## Lu₂NBr₂ (P3̄m1, No. 164)
r2SCAN+rVV10 results
spin polarization of the current (negative for minority spin): 0.0 %

## RbMnAs (P4/nmm, No. 129)
a test of r2SCAN's magnetic order (no splitting calculated) results
HSE06-calculated average altermagnetic (AM) splitting of opposite-spin bands: 0.000 eV

## CuThCl₆ (C2, No. 5)
r2SCAN meta-GGA results
average volume per atom: 30.2 Å³ per atom

## Co₂FeSe₄ (C2/m, No. 12)
r2SCAN meta-GGA results
net spin moment: 0.00 μ_B/atom

## Mg₃Cd₄Pb₅ (P4/mmm, No. 123)
r2SCAN meta-GGA results
average volume per atom: 25.3 Å³ per atom

## BaHf(BO₃)₂ (R3̄m, No. 166)
r2SCAN meta-GGA results
net spin moment: 0.00 μ_B/atom

## Th₃Ni₂PtP₄ (I4̄2d, No. 122)
r2SCAN meta-GGA results
average volume per atom: 19.2 Å³ per atom

## NaLaBe₄N₄ (I422, No. 97)
r2SCAN meta-GGA results
calculated E_g^dir: 2.30 eV

## Sr₂CrOsO₆ (R3̄, No. 148)
r2SCAN+U results
average volume per atom: 11.9 Å³ per atom

## GaAlN₂ (P3m1, No. 156)
r2SCAN meta-GGA results
net spin moment: 0.00 μ_B/atom

## LiPO3 (Aem2)
r2SCAN0 results
formation energy from the elements: -2.50 eV/atom
measured: LiPO3 (monoclinic, P2/c): formation enthalpy -1254.8 kJ/mol (298 K)

## Ti₂Fe₃SbTe (Fd3̄m, No. 227)
DFT (PBEsol) results
remark: the magnetic order is undecided
net spin moment: 0.22 μ_B/atom